Np2HgI6 in P-31m was studied in r2SCAN+rVV10 shifted to the HSE06 gap, where its theoretical absorption onset energy minus bandgap equals 0.25 eV, its absorption threshold for vertical transitions at α = 10 μm⁻¹ equals 3.61 eV, its absorption coefficient at 589 nm from direct transitions equals 0.00 per μm and its ideal solar cell efficiency for a 0.5 μm thick absorber with direct absorption only equals 6.9 %.
VRhMnSe4 in P1 was studied in r2SCAN shifted to the HSE06 gap, where its theoretical absorption onset energy minus bandgap equals 0.03 eV, its absorption threshold for vertical transitions at α = 10 μm⁻¹ equals 1.21 eV, its absorption coefficient at 589 nm from direct transitions equals 35 per μm and its ideal solar cell efficiency for a 0.5 μm thick absorber with direct absorption only equals 30.0 %.
palladium(II) fluoride (PdF2) in P2_1/c was studied in r2SCAN+rVV10 shifted to the HSE06 gap, where its theoretical absorption onset energy minus bandgap equals 0.13 eV, its absorption threshold for vertical transitions at α = 10 μm⁻¹ equals 2.92 eV, its absorption coefficient at 589 nm from direct transitions equals 0.00 per μm and its ideal solar cell efficiency for a 0.5 μm thick absorber with direct absorption only equals 7.5 %.
YCu3S3 in P-31m was studied in r2SCAN shifted to the HSE06 gap, where its theoretical absorption onset energy minus bandgap equals 0.46 eV, its absorption threshold for vertical transitions at α = 10 μm⁻¹ equals 2.89 eV, its absorption coefficient at 589 nm from direct transitions equals 0.00 per μm and its ideal solar cell efficiency for a 0.5 μm thick absorber with direct absorption only equals 7.8 %.
AuYSrTe3 in Cmcm was studied in r2SCAN+rVV10 shifted to the HSE06 gap, where its theoretical absorption onset energy minus bandgap equals 0.52 eV, its absorption threshold for vertical transitions at α = 10 μm⁻¹ equals 2.65 eV, its absorption coefficient at 589 nm from direct transitions equals 4.7 per μm and its ideal solar cell efficiency for a 0.5 μm thick absorber with direct absorption only equals 21.0 %.
Within r2SCAN shifted to the HSE06 gap + SOC, BiMg2CaP in P3m1 is found to have a theoretical absorption onset energy minus bandgap of 0.83 eV, an absorption threshold for vertical transitions at α = 10 μm⁻¹ of 2.04 eV, an absorption coefficient at 589 nm from direct transitions of 13 per μm and an ideal solar cell efficiency for a 0.5 μm thick absorber with direct absorption only of 11.4 %.
Within r2SCAN+rVV10 shifted to the HSE06 gap, ZnDyRbTe3 in Cmcm (remark: 4f levels left out) is found to have a theoretical absorption onset energy minus bandgap of 0.20 eV, an absorption threshold for vertical transitions at α = 10 μm⁻¹ of 2.84 eV, an absorption coefficient at 589 nm from direct transitions of 0.0054 per μm and an ideal solar cell efficiency for a 0.5 μm thick absorber with direct absorption only of 15.0 %.
Within r2SCAN+rVV10 shifted to the HSE06 gap, TcLi2I6 in R-3 is found to have a theoretical absorption onset energy minus bandgap of 0.11 eV, an absorption threshold for vertical transitions at α = 10 μm⁻¹ of 2.05 eV, an absorption coefficient at 589 nm from direct transitions of 15 per μm and an ideal solar cell efficiency for a 0.5 μm thick absorber with direct absorption only of 24.1 %.
Within r2SCAN+rVV10 shifted to the HSE06 gap, NaP15 in P-1 is found to have a theoretical absorption onset energy minus bandgap of 0.28 eV, an absorption threshold for vertical transitions at α = 10 μm⁻¹ of 2.63 eV, an absorption coefficient at 589 nm from direct transitions of 0.00 per μm and an ideal solar cell efficiency for a 0.5 μm thick absorber with direct absorption only of 14.2 %.
Within r2SCAN shifted to the HSE06 gap, ZrMg2BiO6 in R3 is found to have a theoretical absorption onset energy minus bandgap of 1.55 eV, an absorption threshold for vertical transitions at α = 10 μm⁻¹ of 2.74 eV, an absorption coefficient at 589 nm from direct transitions of 0.00 per μm and an ideal solar cell efficiency for a 0.5 μm thick absorber with direct absorption only of 3.3 %.
Within r2SCAN+rVV10 shifted to the HSE06 gap, Na3Sc2UTe6 in C2/m is found to have a theoretical absorption onset energy minus bandgap of 0.05 eV, an absorption threshold for vertical transitions at α = 10 μm⁻¹ of 1.42 eV, an absorption coefficient at 589 nm from direct transitions of 2.7 per μm and an ideal solar cell efficiency for a 0.5 μm thick absorber with direct absorption only of 27.8 %.
TmYAg2Te4 in Cmm2 was studied in r2SCAN+rVV10 shifted to the HSE06 gap (remark: 4f levels left out), where its theoretical absorption onset energy minus bandgap equals 0.53 eV, its absorption threshold for vertical transitions at α = 10 μm⁻¹ equals 2.54 eV, its absorption coefficient at 589 nm from direct transitions equals 2.4 per μm and its ideal solar cell efficiency for a 0.5 μm thick absorber with direct absorption only equals 18.7 %.
Sr2LaInTe4 in P2/m was studied in r2SCAN+rVV10 shifted to the HSE06 gap, where its theoretical absorption onset energy minus bandgap equals 1.46 eV, its absorption threshold for vertical transitions at α = 10 μm⁻¹ equals 2.17 eV, its absorption coefficient at 589 nm from direct transitions equals 7.4 per μm and its ideal solar cell efficiency for a 0.5 μm thick absorber with direct absorption only equals 3.2 %.
Within r2SCAN+rVV10 shifted to the HSE06 gap, Bi2GaLiRb2 in Ibam is found to have a theoretical absorption onset energy minus bandgap of 0.32 eV, an absorption threshold for vertical transitions at α = 10 μm⁻¹ of 1.44 eV, an absorption coefficient at 589 nm from direct transitions of 28 per μm and an ideal solar cell efficiency for a 0.5 μm thick absorber with direct absorption only of 20.9 %.
Within r2SCAN shifted to the HSE06 gap, RuTiSr4O8 in Cmmm is found to have a theoretical absorption onset energy minus bandgap of 1.43 eV, an absorption threshold for vertical transitions at α = 10 μm⁻¹ of 3.67 eV, an absorption coefficient at 589 nm from direct transitions of 0.012 per μm and an ideal solar cell efficiency for a 0.5 μm thick absorber with direct absorption only of 3.0 %.
Within r2SCAN shifted to the HSE06 gap, SrCu2GeS4 in C2 is found to have a theoretical absorption onset energy minus bandgap of 0.80 eV, an absorption threshold for vertical transitions at α = 10 μm⁻¹ of 3.18 eV, an absorption coefficient at 589 nm from direct transitions of 0.051 per μm and an ideal solar cell efficiency for a 0.5 μm thick absorber with direct absorption only of 7.8 %.